Simulation summary

Te2Se in R3m, neutral antisite Se on the Te sublattice (3-fold site), 48-atom cell, Te-rich growth conditions; PET-OMat-S+D3(BJ) (machine-learned potential); E_f: -0.2 eV
CrIr in P4/mmm, (110) slab, slab thickness = 5.6 Å; GGA-PBEsol (remark: doubtful); average nearest-neighbor distance: 2.574 Å; extent of the slab's atomic coordinates along the surface normal: 3.701 Å; shortest interatomic distance d_min: 2.554 Å
NaAuO2 in Cmcm; SCAN+rVV10 (remark: doubtful: it includes the strain energy of another functional's geometry); enthalpy of formation: -1.0 eV/atom
MgLuAlO4 in R3m, (11-20) surface, 8.4 Å film; HSE06 hybrid DFT; calculated minimum vertical band gap: 4.834 eV
CsY2F7 in Cmmm; TASK; calculated largest gap near E_F: 9.604 eV; calculated energy gap between occupied and unoccupied states: 9.604 eV
In4GaAlP6 in P3m1, neutral In monovacancy (site 1 of 4), 48-atom supercell, referenced to the pure elements; LAK (remark: doubtful: it includes the strain energy of another functional's geometry); E_f: 4.7 eV
YI3, La substituting for Y in a sheet, 1 in 8; r2SCAN meta-GGA; ionization energy: 6.9 eV
MgWPt2 in P4/mmm, Pb-for-Mg substitution, 1 of 8 replaced; HSE06 hybrid DFT; density of electronic states g(E) within roughly 0.4 eV on either side of the Fermi level: 0.410 states/eV per atom
NaCuZnSnS4 in I-4; HSEsol; reciprocal of the direction-averaged inverse hole effective mass: 0.610 m_e; E_mix (ref. Na2ZnSnS4 and Cu2ZnSnS4, both I-42m): 30.49 meV atom⁻¹
ZrTiPdIn in P4mm, neutral antisite Ti on the In sublattice, 32-atom supercell; r2SCAN meta-GGA; density of electronic states g(E) within roughly 0.4 eV on either side of the Fermi level: 1.035 states/eV per atom
Zr2ZnAl in Amm2, (010) slab, slab thickness = 5.0 Å; DFT-LDA; vacuum work function: 3.6 eV
YPtZnAl2 in I4mm, (100) slab, slab thickness = 10.2 Å; GGA-PBEsol; density of electronic states g(E) within roughly 0.2 eV on either side of the Fermi level: 0.671 states/eV per atom
Ti9ZnIn2 in P4/mmm, neutral antisite Zn on the Ti sublattice (site 2 of 4), 24-atom supercell; r2SCAN meta-GGA; density of electronic states g(E) within roughly 0.4 eV on either side of the Fermi level: 1.177 states/eV per atom
Mg2YAg in Imm2; r2SCAN+SOC; density of electronic states g(E) within roughly 0.4 eV on either side of the Fermi level: 0.535 states/eV per atom
CsTiO6I in P312; r2SCAN meta-GGA; atomic volume: 18 A^3/atom
Ti2Ir6B in Fm-3m, V substituting for Ti, 1 in 8; GGA-PBEsol; density of electronic states g(E) within roughly 0.4 eV on either side of the Fermi level: 0.477 states/eV per atom
Si13C in Imm2, neutral Si monovacancy (site 4 of 7), 28-atom supercell; r2SCAN meta-GGA (remark: doubtful: the moment doesn't fit the electron count, so bands are partly filled on this k-mesh); net μ_spin per cell: 0.999 μ_B; max. atomic spin moment m_s: 0.156 μ_B
Bi3InTe6 in Cm, Ge substituting for Bi (site 3 of 3), 1 in 9; rVV10; substitutional energy: 0.7 eV
Sc3Hf2ZrN6 in C2/m, (010) slab, slab thickness = 4.8 Å; TM; density of electronic states g(E) within roughly 0.2 eV on either side of the Fermi level: 0.528 states/eV per atom
YbZnPb, (10-10) film, thickness ≈ 8 Å, Cd substituted for the outermost Zn; TM; vacuum work function: 4.2 eV
HfTaV2S8 in P2/m, sheet, 1L nanosheet; HLE17; magnetic moment per atom: 0.3 μB per atom
La4PdZn in P4/mcc, (101) slab, slab thickness = 4.7 Å; WC; density of electronic states g(E) within roughly 0.2 eV on either side of the Fermi level: 1.376 states/eV per atom
La5Sb3Br in P6_3/mcm, neutral La monovacancy (8-fold site), 36-atom supercell; HSE06 hybrid DFT; density of electronic states g(E) within roughly 0.4 eV on either side of the Fermi level: 0.566 states/eV per atom
Ca2BN2Cl in Pnma, (001) slab, slab thickness = 13.4 Å; r2SCAN meta-GGA; average nearest-neighbor distance: 1.870 Å; extent of the slab's atomic coordinates along the surface normal: 12.13 Å; shortest interatomic distance d_min: 1.312 Å